W2Ir2PtB5 (space group Imm2, no. 44) | r2SCAN | absorptive part of the interband relative permittivity at 3 eV: 19 | absorptive part of the interband relative permittivity at 5 eV: 11
SrRh2Sn2 (space group P4/nmm, no. 129) | r2SCAN | absorptive part of the interband relative permittivity at 3 eV: 7.0 | absorptive part of the interband relative permittivity at 5 eV: 5.6
Pd6B (space group Fddd, no. 70) | r2SCAN | absorptive part of the interband relative permittivity at 0.5 eV: 42 | absorptive part of the interband relative permittivity at 0.75 eV: 46 | absorptive part of the interband relative permittivity at 1 eV: 36 | absorptive part of the interband relative permittivity at 1.25 eV: 28 | absorptive part of the interband relative permittivity at 1.5 eV: 23 | absorptive part of the interband relative permittivity at 2 eV: 17
LaAuSb (space group P63/mmc, no. 194) | r2SCAN+rVV10 | absorptive part of the interband relative permittivity at 0.5 eV: 12 | absorptive part of the interband relative permittivity at 0.75 eV: 10 | absorptive part of the interband relative permittivity at 1 eV: 19 | absorptive part of the interband relative permittivity at 1.25 eV: 21 | absorptive part of the interband relative permittivity at 1.5 eV: 24 | absorptive part of the interband relative permittivity at 2 eV: 21
Mo4BeB3 (space group Pmm2, no. 25) | r2SCAN | absorptive part of the interband relative permittivity at 3 eV: 15 | absorptive part of the interband relative permittivity at 5 eV: 17
Mo2Pd3Pt2 (space group C2/m, no. 12) | r2SCAN | absorptive part of the interband relative permittivity at 0.5 eV: 127 | absorptive part of the interband relative permittivity at 0.75 eV: 85 | absorptive part of the interband relative permittivity at 1 eV: 68 | absorptive part of the interband relative permittivity at 1.25 eV: 60 | absorptive part of the interband relative permittivity at 1.5 eV: 49 | absorptive part of the interband relative permittivity at 2 eV: 36
CaY2HfAs4 (space group P2/m, no. 10) | r2SCAN | absorptive part of the interband relative permittivity at 0.5 eV: 5.8 | absorptive part of the interband relative permittivity at 0.75 eV: 1.4 | absorptive part of the interband relative permittivity at 1 eV: 6.4 | absorptive part of the interband relative permittivity at 1.25 eV: 13 | absorptive part of the interband relative permittivity at 1.5 eV: 13 | absorptive part of the interband relative permittivity at 2 eV: 12
Sr2CaPdPt8 (space group R-3m, no. 166) | r2SCAN | absorptive part of the interband relative permittivity at 3 eV: 10 | absorptive part of the interband relative permittivity at 5 eV: 5.4
Zr6CoAs2 (space group P-62m, no. 189) | r2SCAN | absorptive part of the interband relative permittivity at 3 eV: 13 | absorptive part of the interband relative permittivity at 5 eV: 11
Ba3MgGa4 (space group Pmmn, no. 59) | r2SCAN | absorptive part of the interband relative permittivity at 3 eV: 12 | absorptive part of the interband relative permittivity at 5 eV: 5.1
Hf4BCS2 (space group P2/m, no. 10) | r2SCAN | absorptive part of the interband relative permittivity at 3 eV: 13 | absorptive part of the interband relative permittivity at 5 eV: 8.8
NpMn2Si2 (space group I4/mmm, no. 139) | r2SCAN | absorptive part of the interband relative permittivity at 0.5 eV: 47 | absorptive part of the interband relative permittivity at 0.75 eV: 35 | absorptive part of the interband relative permittivity at 1 eV: 29 | absorptive part of the interband relative permittivity at 1.25 eV: 27 | absorptive part of the interband relative permittivity at 1.5 eV: 24 | absorptive part of the interband relative permittivity at 2 eV: 20